formula  system  functional  Bader atomic charge of the reacting aluminum atom in the transition-state structure [e]  Bader atomic charge of the reacting fluorine atom in the transition-state structure [e]  Bader atomic charge of the reacting boron atom in the transition-state structure [e]  Bader atomic charge of the reacting bromine atom in the transition-state structure [e]
fluorinated α-Al2O3(0001), with 15.3 F per nm²  ligand transfer F* + BBr3 → Br* + BFBr2, which hands Br to a top Al atom (originally bonded to 3 O and 3 F), 1.37 nm² cell  r²SCAN+rVV10  2.60  -0.90  1.80  -0.59